A Si vacancy (charge +2; 6.4 Å into the 4H-SiC from the interface at the C face (000-1) of 4H-SiC; nearest its centre are C at 0.5 Å, C at 1.6 Å and C at 1.6 Å) in a stack of SiO2 on the polar faces of 4H-SiC was studied in PBEsol on HSE06 geometries (remark: atoms' shifts narrowly missed their lab check; one small model of the interface; atoms move off their sites), where its initial-state C 1s XPS shift produced by the defect at a single atomic site 0.5 Å from its center equals 4.22 eV, its initial-state C 1s BE shift due to the defect for the atom with the lower of 2 distinct values 1.6 Å from its center equals 1.81 eV, its initial-state contribution to the defect-induced C 1s binding-energy shift ΔE$_B$, averaged over 2 atoms 1.6 Å from the defect center (algebraically higher of 2 distinct shifts at that distance) equals 1.89 eV, its change in Si 2p binding energy on introducing the defect (initial-state model, 5-atom average for the lower-valued of 2 kinds of site 3.0 Å from the defect centre) equals 0.85 eV, its defect-induced Si 2p XPS binding energy shift in the initial-state approximation for the one atom of the higher-valued of 2 types located 3.0 Å from the center of the defect equals 0.90 eV and its initial-state C 1s XPS shift produced by the defect at a single atomic site 3.1 Å from its center equals 0.98 eV.